formula, space group, system, theory, result
rhombohedral MgH₁₂TeO₉, R3, -, DFT (PBEsol), elastic stiffness constant C33 55.54 GPa; elastic stiffness constant C44 12.48 GPa; polycrystalline Poisson's ratio ν (Hill average) 0.297; longitudinal acoustic velocity (polycrystalline average) 4.980 km/s; S-wave velocity of the polycrystalline material 2.677 km/s; elastic Debye temperature θ_D 435.3 K
monoclinic Zr₅HfC₆, C2/m, under biaxial strain of +0.75% in the (100) plane, PET-OMAD-S (machine-learned potential), volume per atom 12.8 A^3/atom
PtZr3S6Se2, R-3m, +0.8% uniaxial strain along [0001], TASK, calculated smallest valence-to-conduction band gap at the same k-point 1.095 eV
orthorhombic ZnCuRbS₂, Cmme, -, TM, ΔE_f -0.78 eV per atom